r2SCAN predicts that Sr<sub>2</sub>FeGeN in P2<sub>1</sub>/m has a d<sub>NN</sub>(Fe–N) of 1.75 Å, a d<sub>NN</sub>(Fe–Ge) of 2.37 Å and a d<sub>NN</sub>(Sr–N) of 2.57 Å. r2SCAN gives Ti<sub>3</sub>Pd<sub>4</sub>Zn<sub>4</sub> in Immm a smallest zinc–zinc separation d<sub>min</sub> of 2.66 Å, a d<sub>NN</sub>(Pd–Zn) of 2.67 Å and a d<sub>NN</sub>(Ti–Pd) of 2.69 Å. r2SCAN predicts that SrMg<sub>2</sub>ZnGe in I4mm has a d<sub>NN</sub>(Zn–Ge) of 2.51 Å, a d<sub>NN</sub>(Mg–Ge) of 2.77 Å and a d<sub>NN</sub>(Sr–Ge) of 3.36 Å. r2SCAN+rVV10 gives SrCaAuAs in F-43m a d<sub>NN</sub>(Ca–Au) of 3.20 Å and a d<sub>NN</sub>(Sr–As) of 3.20 Å. r2SCAN gives La<sub>6</sub>ScMg<sub>5</sub> in Cmmm a d<sub>NN</sub>(La–Mg) of 3.41 Å and a d<sub>NN</sub>(La–Sc) of 3.44 Å. r2SCAN predicts that Y5Ir4Au in P4/mmm has a d<sub>NN</sub>(Y–Ir) of 2.94 Å and a d<sub>NN</sub>(Y–Au) of 3.11 Å. r2SCAN predicts that η-carbide W<sub>4</sub>Ni<sub>2</sub>C has a d<sub>NN</sub>(W–C) of 2.12 Å and a d<sub>NN</sub>(W–Ni) of 2.43 Å. r2SCAN gives ScHf in Pmmn a smallest hafnium–hafnium separation d<sub>min</sub> of 3.13 Å and a d<sub>NN</sub>(Sc–Hf) of 3.14 Å. r2SCAN predicts that La4AuIn12 in Im-3m has a d<sub>NN</sub>(Au–In) of 2.82 Å, a smallest indium–indium separation d<sub>min</sub> of 3.13 Å and a d<sub>NN</sub>(La–In) of 3.41 Å. r2SCAN gives CdCo2Se4 in Fd-3m a d<sub>NN</sub>(Co–Se) of 2.41 Å and a d<sub>NN</sub>(Cd–Se) of 2.59 Å. r2SCAN gives VRh<sub>6</sub>Zn<sub>5</sub> in Cmmm a d<sub>NN</sub>(V–Rh) of 2.54 Å and a d<sub>NN</sub>(Rh–Zn) of 2.56 Å. r2SCAN gives MgRuZn6 in C2/m a smallest zinc–zinc separation d<sub>min</sub> of 2.54 Å, a d<sub>NN</sub>(Ru–Zn) of 2.61 Å and a d<sub>NN</sub>(Mg–Ru) of 2.66 Å. r2SCAN+U gives CsMo<sub>2</sub>O<sub>2</sub>(PO<sub>4</sub>)(P<sub>2</sub>O<sub>7</sub>) in P2<sub>1</sub> a d<sub>NN</sub>(P–O) of 1.50 Å, a d<sub>NN</sub>(Mo–O) of 1.66 Å and a d<sub>NN</sub>(Cs–O) of 2.93 Å. r2SCAN predicts that Y2Ni3CuSn4 in P-4m2 has a d<sub>NN</sub>(Ni–Sn) of 2.46 Å, a d<sub>NN</sub>(Cu–Sn) of 2.55 Å and a d<sub>NN</sub>(Y–Sn) of 3.27 Å. r2SCAN predicts that MgZr<sub>5</sub>Rh<sub>6</sub> in Immm has a d<sub>NN</sub>(Zr–Rh) of 2.77 Å and a d<sub>NN</sub>(Mg–Rh) of 2.85 Å. r2SCAN+rVV10 predicts that TlCdAsCl<sub>6</sub> in P312 has a d<sub>NN</sub>(As–Cl) of 2.51 Å, a d<sub>NN</sub>(Cd–Cl) of 2.63 Å and a d<sub>NN</sub>(Tl–Cl) of 3.14 Å. r2SCAN predicts that Sc3Zr3PdTe2 in P-62m has a d<sub>NN</sub>(Sc–Pd) of 2.67 Å and a d<sub>NN</sub>(Zr–Te) of 3.00 Å. r2SCAN predicts that Nb<sub>2</sub>Co<sub>21</sub>B<sub>6</sub> in Fm-3m has a d<sub>NN</sub>(Co–B) of 2.07 Å, a smallest cobalt–cobalt separation d<sub>min</sub> of 2.33 Å and a d<sub>NN</sub>(Nb–Co) of 2.42 Å. r2SCAN+U gives CuNiV<sub>4</sub>O<sub>12</sub> in C2 a d<sub>NN</sub>(V–O) of 1.64 Å, a d<sub>NN</sub>(Cu–O) of 1.97 Å and a d<sub>NN</sub>(Ni–O) of 1.98 Å. r2SCAN predicts that Ti<sub>2</sub>MnCoIr<sub>2</sub>Al<sub>2</sub> in P-4m2 has a d<sub>NN</sub>(Co–Al) of 2.59 Å, a d<sub>NN</sub>(Ir–Al) of 2.59 Å, a d<sub>NN</sub>(Ti–Co) of 2.60 Å, a d<sub>NN</sub>(Ti–Ir) of 2.60 Å and a d<sub>NN</sub>(Ti–Mn) of 2.65 Å. r2SCAN gives ZnGa<sub>5</sub>Al<sub>4</sub> in C2/m a d<sub>NN</sub>(Ga–Al) of 2.63 Å and a d<sub>NN</sub>(Zn–Al) of 2.70 Å. r2SCAN+rVV10 gives K<sub>2</sub>Ti<sub>2</sub>Se<sub>5</sub> in C2/c a d<sub>NN</sub>(Ti–Se) of 2.38 Å and a d<sub>NN</sub>(K–Se) of 3.19 Å. r2SCAN predicts that MnNi6Zn5 in Cmmm has a d<sub>NN</sub>(Ni–Zn) of 2.48 Å and a d<sub>NN</sub>(Mn–Ni) of 2.50 Å. r2SCAN predicts that MgGa3Al2 in Cmmm has a d<sub>NN</sub>(Ga–Al) of 2.78 Å and a d<sub>NN</sub>(Mg–Ga) of 2.86 Å.